r2SCAN+U+rVV10 run on BiCoGeO5 in P21/c finished: magnetic moment = 0.5 μB per atom
r2SCAN meta-GGA run on Mn4Fe3Se8 in P-3m1 finished: magnetic moment = 0.4 μB per atom
r2SCAN meta-GGA run on GaTiN2 in P63/mmc finished: magnetic moment = 0.0 μB per atom
r2SCAN meta-GGA run on Y2Ge3N4 in Imm2 finished: magnetic moment = 0.0 μB per atom
r2SCAN+U+rVV10 run on TiIrF5 in C2/m (remark: the magnetic order is undecided) finished: magnetic moment = 0.1 μB per atom
r2SCAN meta-GGA run on TaMn3Pd12 in P4/mmm (remark: the magnetic order is undecided) finished: magnetic moment = 0.9 μB per atom
r2SCAN+rVV10 run on Y3O3TeCl in R3m finished: magnetic moment = 0.0 μB per atom
r2SCAN+U run on CuMgV2O6 in P1 finished: magnetic moment = 0.1 μB per atom
r2SCAN meta-GGA run on Nb3Mo2C in P21/m finished: magnetic moment = 0.0 μB per atom
r2SCAN+rVV10 run on Ti2OSe2 in Pnma finished: magnetic moment = 0.1 μB per atom
r2SCAN+rVV10 run on La2TiWS6 in P21/m finished: magnetic moment = 0.0 μB per atom
r2SCAN meta-GGA run on Hf2IrAuGe2 in P21/m finished: magnetic moment = 0.0 μB per atom